| Formula | Space group | Case | Functional | Remark | Result | measured |
|---|---|---|---|---|---|---|
| SrMgAg2Zn2 | P-3m1 | (11-20) surface, 6.8 Å film | MACE-MPA-0 (machine-learned potential) | - | surface energy 0.70 J/m2 | - |
| F5 Sr1 Y1 | C2/c, No. 15 | H_F (2-fold site), on 1 of 20 sublattice sites | r²SCAN | - | substitution energy 5.34 eV | - |
| Mo3 Si2 W3 | R32, No. 155 | - | r²SCAN | - | volume 14.7 Å³/atom | - |
| Cd4 Mg1 Se1 Te4 | Cm, No. 8 | (010) slab, 9.1 Å thick film | r²SCAN | - | electron affinity 3.72 eV | - |
| monoclinic Ba2BiTaO6 | - | Ru_Ta, on 1 of 4 sublattice sites | vdW-DF-C09 | - | net spin moment of the cell 3 μB; largest spin moment on one atom 1.855 μB | - |
| S2 Se1 Te1 Zn4 | Pm, No. 6 | As_S (site 1 of 2), -2.4% biaxial strain in the (001) plane ({10-10} of the parent hexagonal lattice), 1 in 8 substituted | HSE | doubtful: it includes the strain energy of another functional's geometry | substitution energy 2.33 eV | - |
| PbFCl-type CeOCl | P4/nmm, No. 129 | - | GGA-PBEsol | doubtful | density of states within about 0.2 eV of the Fermi level 3.236 states/eV per atom | - |
| TiCo2Si | - | (110) film, about 8 Å thick | r²SCAN | - | density of states within about 0.2 eV of the Fermi level 0.408 states/eV per atom; spin polarisation near the Fermi level 12.90 % | - |
| Pt7 V1 Zn1 | Imm2, No. 44 | - | GGA-PBEsol | - | volume 14.6 Å³/atom | - |
| Ba2 Li2 S5 Zr1 | C2/m, No. 12 | (010) slab, 6.0 Å thick film | HISS+SOC | - | ionization potential 5.28 eV | - |
| Ag1 Cr1 P2 S6 | P2/c, No. 13 | atomically thin sheet, 1 layer thick | rVV10 | not the ground state | ionization potential 6.19 eV | - |
| L10 VIr | - | Fe_Ir, on 1 of 16 sublattice sites | PET-OMat-S (machine-learned potential) | - | substitution energy 1.01 eV | - |
| B8 Mg1 Ta3 | P6/mmm, No. 191 | V_Ta⁰ (site 2 of 2), 48-site supercell | r²SCAN | - | mean outward shift of the defect site's first shell of neighbours -0.063 Å; largest shift of a host atom 0.091 Å | - |
| Al7 As1 P6 | R3m, No. 160 | V_Al⁰ (site 2 of 7), 56-site supercell | GGA-PBEsol | doubtful: the moment doesn't fit the electron count, so bands are partly filled on this k-mesh | net spin moment of the cell 1.222 μB; largest spin moment on one atom 0.139 μB | - |
| La6 N1 O5 | C2/m, No. 12 | V_O⁰ (site 2 of 3), 36-site supercell | HISS | - | density of states within about 0.4 eV of the Fermi level 0.343 states/eV per atom | - |
| Hg3 Se2 Te3 Zn2 | Cm, No. 8 | - | PET-OMAD-S (machine-learned potential) | - | shear modulus (Hill average) 16.49 GPa; Young's modulus (Hill average) 44.24 GPa; Poisson's ratio (Hill average) 0.341; longitudinal speed of sound in a polycrystal 3.075 km/s; transverse speed of sound in a polycrystal 1.509 km/s; elastic Debye temperature 163.8 K | - |
| C3 Hf1 Y2 | C2/m, No. 12 | - | r²SCAN | - | lattice constant a 5.994 Å; lattice constant b 3.466 Å; lattice constant c 8.622 Å; density 7.274 g/cm³; mean distance to the nearest neighbour 2.421 Å; mean distance from Hf to its 6 nearest neighbours 2.348 Å | - |
| In1 Pd6 Sb1 | P4/mmm, No. 123 | V_Pd⁰ (site 2 of 2), 32-atom supercell, elemental reference states | HSE | doubtful: it includes the strain energy of another functional's geometry | formation energy 1.38 eV | - |
| B2 Pd3 | R-3c, No. 167 | - | GGA-PBEsol | - | density of states within about 0.4 eV of the Fermi level 0.186 states/eV per atom; highest zone-centre vibration of the computed cell 575.3 cm⁻¹ | - |
| B2 Fe1 Nb2 | P4/mbm, No. 127 | Ni_Fe, on 1 of 6 sublattice sites | HSE | - | density of states within about 0.4 eV of the Fermi level 0.240 states/eV per atom; spin polarisation near the Fermi level -5.85 %; net spin moment of the cell 11.84 μB; largest spin moment on one atom 2.941 μB | - |
| Ir2Si | Pnma | Li substituting for Si, 1 in 8 | r2SCAN+SOC | - | density of states within about 0.4 eV of the Fermi level 0.462 states/eV per atom | - |
| C15 PuPt2 | - | V_Pu⁰, 24-site supercell | r²SCAN | - | density of states within about 0.4 eV of the Fermi level 1.549 states/eV per atom; spin polarisation near the Fermi level 64.58 %; net spin moment of the cell 36.66 μB; largest spin moment on one atom 5.210 μB | - |
| BaGa2SiSe6 | P1 | neutral Si-on-Se antisite (site 4 of 6), 30-atom cell | MS-PBEl | - | calculated widest gap near the Fermi level 1.063 eV; calculated gap between filled and empty levels 1.063 eV | undoped BaGa2SiSe6 (trigonal, R3): band gap 2.88 eV |
| Cd1 Mg1 Pb2 Se6 Sn2 | C2, No. 5 | - | r²SCAN | - | formation energy -0.68 eV/atom | - |